r²SCAN on HSE06 geometries run on h-BN, pair made of Al at the B position and a N vacancy defect, at the measured lattice, charge 0, spin 1/2, about C2 symmetry, nucleus: B with 2 N at 1.43 Å, with the most spin, mean of 2 alike (remark: in a test radical the isotropic part was over 25% off the all-electron value) finished: ¹¹B Fermi contact term A_iso = 263 MHz, dipolar hyperfine coupling T of ¹¹B (A∥ = a_iso + 2T) = 21.8 MHz